Calculated properties

Within r2SCAN, HfSbS in C2/m, #12 (remark: metallic, and in good metals electrons carry most of the heat) is found to have a bulk-to-shear modulus ratio of 1.87, a longitudinal speed of sound of 3.01 km/s, a shear wave velocity of 1.68 km/s, a mean sound speed of 1.87 km/s, a Debye temperature of 195 K and a lower limit of lattice thermal conductivity of 0.43 W/m-K.

K2TiSi3O9 in P63/m was studied in r2SCAN shifted to the HSE06 gap, where its static index of refraction (electronic only) equals 1.69, its high-frequency dielectric constant equals 2.87, its optical constant n at 589 nm equals 1.72, its optical birefringence (λ → ∞) equals 0.044, its Δn at 589 nm equals 0.049 and its Abbe coefficient equals 39.

rubidium trisulfide in Cmc2₁, #36 was studied in r2SCAN+rVV10, where its energy separation between the two highest valence bands equals 0.11 eV.

Sc₁₂Cu₅Sn in Immm, #71 was studied in r2SCAN, where its total spin mag. moment incl. SO coupling equals 0.52 μB per formula unit.

Within r2SCAN, Sc₂MnCo₂ in Immm, #71 is found to have a magnetisation μ0M of 0.60 T and a DOS spin polarization at EF of -39 %.

PtAg₈ in I4/mmm, #139 was studied in r2SCAN, where its C11 equals 171 GPa, its C12 equals 75.5 GPa, its C13 equals 104 GPa, its C33 equals 143 GPa, its C44 equals 54.9 GPa and its C66 equals 20.9 GPa.

Within r2SCAN+U, K₂MnSi₄O₁₀ in P-1, #2 is found to have a mean Bader charge on potassium atoms of 0.88 e, a mean Bader charge on manganese atoms of 1.56 e, a mean Bader charge on silicon atoms of 3.33 e and a mean Bader charge on oxygen atoms of -1.67 e.

CsMnRu₂O₈ in P-1, #2 was studied in HSE06, where its calculated smallest valence-to-conduction band separation at the same k-point equals 1.90 eV.

Within r2SCAN+rVV10, Ca2Al(OH)6Br·2H2O in P-1 is found to have a mean Bader charge on calcium atoms of 1.63 e, a mean Bader charge on aluminum atoms of 2.60 e, a mean Bader charge on oxygen atoms of -1.36 e, a mean Bader charge on hydrogen atoms of 0.58 e and a mean Bader charge on bromine atoms of -0.72 e.

Within r2SCAN, Y₂PtAl₆Ge₄ in R-3m, #166 is found to have a reflectance dip wavelength of 460 nm and a reflectance R(λ_dip) of 43 %.

Within r2SCAN, Li3AmO4 in I4/mmm is found to have a mh* (ab plane) of 7.6 mₑ and an effective hole mass along the crystallographic c axis of 12 mₑ.

Rh(SH)S in R3m was studied in r2SCAN+rVV10, where its heat of formation equals -0.41 eV per atom.

Within r2SCAN, ZrRhIr in P6₃/mmc, #194 is found to have a g(EF) of 0.63 per eV per atom.

Within r2SCAN, SrIrGa₅ in P4/mmm, #123 is found to have an absorption cross section per unit volume of a small sphere in water from 400 to 700 nm of 17 μm²/μm³ and an absorption cross section per unit volume of a small sphere in water from 700 to 1350 nm of 4.0 μm²/μm³.

Within r2SCAN, Cs₂RbFe(CN)₆ in P2₁/c, #14 is found to have a Rb quadrupolar coupling constant CQ (absolute value) of 5.58 MHz, a max. NQR freq. (Rb) of 3.14 MHz, an EFG Vzz (Fe) of 12.0 ×10²¹ V/m² and a Fe quadrupolar asymmetry parameter ηQ of 0.23.

Within r2SCAN, ThPuS4 in P4/mmm is found to have a magnetization M of 0.00 μ_B/atom.

SrCaPdSi₃ in Fmmm, #69 was studied in r2SCAN, where its unscreened intraband plasma energy equals 3.28 eV, its unscreened plasma energy (minimum over polarisation directions) equals 1.95 eV, its energy of the lowest plasmon mode equals 13.66 eV, its absorptance averaged over the solar spectrum in the opaque limit equals 56 %, its visible light transmittance of a 10 nm film equals 42 % and its hyperbolic bandwidth equals 0.00 eV.

Li₂YBiS₄ in P2/m, #10 was studied in r2SCAN shifted to the HSE06 gap, where its n(589 nm) nearly ⊥ bc equals 2.77, its refractive index nb at 589 nm equals 2.93 and its principal refractive index at 589 nm (axis inclined 10° to c) equals 2.93.

K₂Ag₂GeS₄ in Fddd, #70 was studied in r2SCAN shifted to the HSE06 gap, where its static index of refraction (electronic only) equals 2.20, its high-frequency dielectric constant equals 4.84, its optical constant n at 589 nm equals 2.32, its optical birefringence (λ → ∞) equals 0.040, its Δn at 589 nm equals 0.074 and its Abbe coefficient equals 13.

NiPd14Sb in Amm2 was studied in r2SCAN, where its dNN(Ni–Pd) equals 2.65 angstrom, its dNN(Pd–Sb) equals 2.69 angstrom and its distance between nearest palladium atoms equals 2.73 angstrom.

Within r2SCAN+rVV10, CsAuSe₃ in C2/c, #15 is found to have a C44 of 9.0 GPa, a C55 of 15.4 GPa, a C66 of 9.5 GPa, a C15 of -12.2 GPa, a C25 of 6.9 GPa and a C35 of -7.4 GPa.

RuIn₃ in P4₂/mnm, #136 was studied in r2SCAN, where its mean Bader atomic volume of ruthenium equals 20.5 Å^3 and its mean Bader atomic volume of indium equals 23.2 Å^3.

YCrTaO₆ in P-31c, #163 was studied in r2SCAN+U, where its E_hull equals 84 meV/atom, its density ρ equals 6.35 g/cm3 and its spin-orbit-corrected formation energy per atom equals -3.048 eV per atom.

Within r2SCAN, Sm₂O₂Se in P-3m1, #164 is found to have an EFG Vzz (O) of -1.70 ×10²¹ V/m², an O quadrupolar asymmetry parameter ηQ of 0.00, an O quadrupolar coupling constant CQ (absolute value) of 1.05 MHz, a max. NQR freq. (O) of 0.315 MHz, an EFG Vzz (Se) of 5.23 ×10²¹ V/m² and a Se quadrupolar asymmetry parameter ηQ of 0.00.